Calculated properties

At the MS-B86bl level, orthorhombic V6B3C (#38) shows a DOS within ~0.2 eV of EF of 0.306 states/eV per atom.
At the r2SCAN meta-GGA level, monoclinic PbCd2Se2S (#8) shows a static dielectric constant κ of 11.0.
At the rVV10 level, rhombohedral GeIn2S2Te2 (#160) (in the unit cell of SnIn2S2Te2) shows an average nearest-neighbor distance of 2.821 Å and a mean distance between the germanium site and the 6 closest atoms of 3.032 Å.
At the HSE06 hybrid DFT level, scheelite zirconium germanate ((001) biaxial strain, ε∥ = +1.5%, ε⊥ = 0) shows a lowest optical phonon frequency at Γ (imaginary shown as negative) of 170.0 cm⁻¹.
At the DFT (PBEsol) level, Ca2SnSe4 (Pbam) shows a Debye temperature from elastic constants of 258.0 K.
According to HSE06 hybrid DFT, NaLiRaSnSe4 (I-4) (+3.6% uniaxial strain along [001], other dimensions held) has a calculated Eg^dir of 2.991 eV.
At the DFT (PBEsol) level, monoclinic Ga2AsSb (#8) (under uniaxial strain of +1.5% in the [100] direction) (remark: without LO-TO splitting) shows a top zone-centre optical mode of 247 cm⁻¹.
At the DFT (PBEsol) level, HfTaAl2 (Cmmm) shows a ν (Hill average) of 0.285, a polycrystalline longitudinal sound velocity of 4.840 km s⁻¹, a polycrystalline shear wave velocity of 2.652 km s⁻¹ and a Debye temperature from elastic constants of 340.9 K.
According to HSEsol, cubic ScAgCuAl (#216) has a DOS within ~0.2 eV of EF of 0.294 states/eV per atom, a mean magnitude of the group velocity on the Fermi surface of 7.282 10⁵ m/s, a VRH shear modulus G of 42.18 GPa, a Young's modulus (Voigt–Reuss–Hill average) of 112.4 GPa, a second-order elastic constant C11 of 142.4 GPa and a second-order elastic constant C12 of 96.15 GPa.
According to DFT (PBEsol), HfV5 (P-3m1) has a ρλ figure of merit for basal-plane transport of 7.957 10⁻¹⁶ Ω m², a ρ × λ parallel to the c axis of 6.596 10⁻¹⁶ Ω m², a ν (Hill average) of 0.417, a polycrystalline longitudinal sound velocity of 4.924 km s⁻¹, a polycrystalline shear wave velocity of 1.861 km s⁻¹ and a Debye temperature from elastic constants of 259.0 K.
According to PBEsol+D3(BJ), α-silver gallium oxide (shear strain of +4.5% between the [11-20] and [0001] directions) has a strain energy per atom of 0.986 meV per atom and a shear stress of 0.602 GPa.
According to r2SCAN meta-GGA, trigonal In3AlAs2Sb2 (#156) (under uniaxial strain of +1% in the [0001] direction) has a unit cell dimension a of 4.380 Å, a unit cell dimension c of 14.66 Å, a volumetric mass density of 5.214 g/cm3, an average nearest-neighbor distance of 2.654 Å, a minimum distance from Sb to its nearest neighbors of 2.766 Å and a longest Sb–neighbour distance in the first coordination sphere of 2.849 Å.
According to HSE06 hybrid DFT, A15 Ti3Pt (under an applied pressure of 3 GPa) has a lowest optical phonon frequency at Γ (imaginary shown as negative) of 121.8 cm⁻¹.
At the DFT (PBEsol) level, cubic barium aluminum tantalate (#225) shows a bulk modulus B0 of 176 GPa.
According to HSE06 hybrid DFT, hexagonal FrLaO2 (#194) (in the unit cell of FrYO2) has a calculated energy gap of 4.07 eV.
At the DFT (PBEsol) level, monoclinic K2Na2ZrS3Se (#8) shows a VRH shear modulus G of 4.64 GPa, a Young's modulus (Voigt–Reuss–Hill average) of 12.68 GPa, a ν (Hill average) of 0.368, a polycrystalline longitudinal sound velocity of 3.266 km s⁻¹ and a polycrystalline shear wave velocity of 1.493 km s⁻¹.
According to WC, SrAg2Si2 (I4/mmm) has a DOS within ~0.2 eV of EF of 0.296 states/eV per atom.
According to HISS, rhombohedral Ti3W2 (#166) has an atomic volume of 16.3 Å³ per atom.
According to DFT (PBEsol), cubic Si3Sn (#221) has a mean magnitude of the group velocity on the Fermi surface of 10.85 10⁵ m/s, a ħω_p (directional average) of 12.91 eV and a ρ0λ averaged over transport directions of 4.698 10⁻¹⁶ Ω m².
According to DFT (PBEsol), triclinic TaNbW10 (#2) has a DOS within ~0.4 eV of EF of 0.405 states/eV per atom.
At the r2SCAN meta-GGA level, monoclinic Sr2Tl3GaP4 (#8) shows an average distance between Ga and its 4 nearest neighbours of 2.526 Å and an average distance between Tl and its 4 nearest neighbours of 2.724 Å.
At the PET-OMAD-S (machine-learned potential) level, monoclinic K2Te5 (#12) shows an E_f of -0.51 eV atom⁻¹.
At the r2SCAN meta-GGA level, tetragonal YCoSi (#129) shows an E_f of -0.73 eV atom⁻¹.
According to SevenNet-l3i5 (machine-learned potential), tetragonal ScIrRhSi2 (#119) has a VRH shear modulus G of 47.61 GPa, a Young's modulus (Voigt–Reuss–Hill average) of 130.6 GPa, a second-order elastic constant C11 of 226.0 GPa, a second-order elastic constant C12 of 154.9 GPa, a second-order elastic constant C13 of 121.6 GPa and a second-order elastic constant C33 of 270.9 GPa.
At the DFT (PBEsol) level, tetragonal Mn2CoZn (#99) (under biaxial strain of -0.75% in the (100) plane) (remark: doubtful) shows a DOS within ~0.2 eV of EF of 0.941 states/eV per atom, a mean magnitude of the group velocity on the Fermi surface of 1.450 10⁵ m/s, a spin polarization ratio near the Fermi energy of 63.54 %, a largest atomic spin magnetic moment of 2.208 Bohr magnetons, a strain energy per atom of 0.741 meV per atom and a mean in-plane stress (negative in compression) of -1.292 GPa.
According to DFT (PBEsol), SnGe3C2 (Cm) (remark: without LO-TO splitting) has a top zone-centre optical mode of 1005 cm⁻¹.
According to PET-OMat-S (machine-learned potential), trigonal In4N2PSb (#156) (remark: without LO-TO splitting) has a top zone-centre optical mode of 463 cm⁻¹.
At the r2SCAN meta-GGA level, cubic beryllium peroxide (#205) shows a unit cell dimension a of 4.276 Å, a volumetric mass density of 3.485 g/cm3, an average nearest-neighbor distance of 1.577 Å, a minimum distance from Be to its nearest neighbors of 1.817 Å and a longest Be–neighbour distance in the first coordination sphere of 1.817 Å.
According to HSE06 hybrid DFT, NiGe (P4/nmm) (-4.5% biaxial strain in the (110) plane, other dimensions held) has a DOS within ~0.2 eV of EF of 0.215 states/eV per atom, a mean magnitude of the group velocity on the Fermi surface of 8.069 10⁵ m/s, a strain energy per atom of 80.87 meV per atom and a mean in-plane stress (negative in compression) of -25.68 GPa.
At the HISS level, RuSn2 (I4/mcm) (-1% biaxial strain in the (110) plane) shows a calculated energy gap of 0.00 eV.
At the DFT (PBEsol) level, orthorhombic MoCo2 (#71) (remark: without LO-TO splitting) shows a top zone-centre optical mode of 244 cm⁻¹.
At the PBEsol+D3(BJ) level, orthorhombic Cs2MgICl3 (#71) (remark: doubtful: the cell and its end members may not have kept one structure) shows an enthalpy of mixing ΔH_mix from the I4/mmm end members Cs2MgCl4 and Cs2MgI4 of 74.72 meV per atom.